DFT results

compound; symmetry; system; method; remark; result
Sr₆CN₂Te; P4/mmm, #123; external pressure of 4 GPa; MACE-MPA-0 (machine-learned potential); -; cell volume per atom 24.3 Å^3/atom
MoTi3NbN5; I4mm; on the lattice of HfTi3NbN5; DFT-r2SCAN; -; mean density of states in a window of roughly ±0.2 eV centred on EF 0.499 states/eV per atom
KYTi₂O₆; Amm2, #38; at the lattice parameters of KYHf₂O₆; HSEsol; -; calculated E_gap 3.77 eV
W₇Mo; P-4m2, #115; under uniaxial strain of +2% in the [110] direction; DFT-r2SCAN; doubtful; mean density of states in a window of roughly ±0.2 eV centred on EF 0.346 states/eV per atom
P₂Se₅; Fdd2, #43; -; MACE-MPA-0 (machine-learned potential); -; lowest ω_opt(Γ) (< 0 if imaginary) -25.09 cm-1
Sc₂MoN₂O₂; P-6m2, #187; external pressure of 2.5 GPa; DFT-PBE; -; "cell parameter a 3.239 Å; c-axis lattice parameter 9.358 Å; density 4.803 g/cc; average distance from each atom to its closest neighbor 2.102 Å; mean distance between the scandium site and the 6 closest atoms 2.265 Å"
ZrTaSi₂; Immm, #71; -; DFT-r2SCAN; doubtful: it includes the strain energy of another functional's geometry; formation enthalpy -0.36 eV atom⁻¹
Zn₄ZrSb₂As₂; P4/mmm, #123; +1.5% (001) biaxial strain; DFT-PBE; -; "mean density of states in a window of roughly ±0.2 eV centred on EF 0.308 states/eV per atom; half-trace of the in-plane stress tensor (compression negative) 1.502 GPa"